Simulation summary

ordered Mg0.5Cd0.5Te0.75Se0.25(101) surface (space group C2) by r²SCAN+rVV10 -> γ_surf 0.44 J/m²
YZn2 (space group Imma), (011) surface by r²SCAN -> γ_surf 1.08 J/m²
ThAgZn (space group P63/mmc), (0001) surface by r²SCAN -> γ_surf 1.27 J/m²
TlPb7 (space group Fm-3m), (111) surface by r²SCAN -> γ_surf 0.30 J/m²
Cd3(CO3)2(10-14) surface (space group R-3c) by r²SCAN -> γ_surf 0.14 J/m²
LiCa2AlSi2 (space group Pmc21), (001) surface by r²SCAN -> γ_surf 0.99 J/m²
LiAgRe2O8 (space group I-4), (123) surface by r²SCAN (remark: perhaps lowered by a distortion) -> γ_surf 0.18 J/m²
PtP4F12(211) surface (space group I-43m) by r²SCAN+rVV10 -> γ_surf 0.12 J/m²
Ca4BiO6(11-20) surface (space group R3) by r²SCAN+rVV10 -> γ_surf 0.78 J/m²
NiCuGe2 (space group Pmma), (111) surface, no spin by r²SCAN -> γ_surf 1.05 J/m²
AgMg23Cd7GaO32(100) surface (space group Cm) by r²SCAN (remark: may be polar) -> γ_surf 1.25 J/m²
Fe3Al(001) surface (space group P4/mmm) by r²SCAN -> γ_surf 2.12 J/m²
Ti2Fe3Zn(11-20) surface (space group P-3m1) by r²SCAN -> γ_surf 1.98 J/m²
ScPd6Sn(001) surface (space group P4/mmm) by r²SCAN -> γ_surf 1.67 J/m²
Tl5Te3(103) surface (space group I4/mcm) by r²SCAN+rVV10 -> γ_surf 0.40 J/m²
CsMoTcO7 (space group Pma2), (011) surface by r²SCAN+U+rVV10 -> γ_surf 0.17 J/m²
Ti3O(201) surface (space group Cmmm) by r²SCAN -> γ_surf 2.16 J/m²
Cr2Ti2N5(001) surface (space group C2/m) by r²SCAN (remark: may be polar) -> γ_surf 1.43 J/m²
Zn8FeGa3O9N3 (space group P1), (1-10) surface by r²SCAN -> γ_surf 1.23 J/m²
BaTa2O6(311) surface (space group Fm-3m) by r²SCAN -> γ_surf 0.89 J/m²
Mn7Si2B6(110) surface (space group Pmmn) by r²SCAN -> γ_surf 2.18 J/m²
KGa3O5(211) surface (space group Pna21) by r²SCAN (remark: may be polar) -> γ_surf 1.01 J/m²
BeB2 (space group Cmcm), (010) surface by r²SCAN -> γ_surf 1.29 J/m²
Mn3Fe(102) surface (space group Pmmm) by r²SCAN -> γ_surf 1.87 J/m²
Ca7PbO8 (space group Fm-3m), (210) surface by r²SCAN -> γ_surf 1.03 J/m²
BeMo2N4 (space group P63/mmc), (10-11) surface by r²SCAN -> γ_surf 0.36 J/m²
Ag2BiF5(210) surface (space group Pnma) by r²SCAN -> γ_surf 0.35 J/m²
CsRbPdGe2(021) surface (space group C2) by r²SCAN+rVV10 -> γ_surf 0.39 J/m²
Ca7PbCu8O16(101) surface (space group P4/mmm) by r²SCAN (remark: may be polar) -> γ_surf 1.05 J/m²
AcCdSbSe(112) surface (space group Pmmn) by r²SCAN+rVV10 -> γ_surf 0.65 J/m²
ordered CuAlSe0.5S1.5(101) surface (space group C2) by r²SCAN -> γ_surf 0.65 J/m²
In2O3(10-11) surface (space group R-3) by r²SCAN (remark: may be polar) -> γ_surf 1.41 J/m²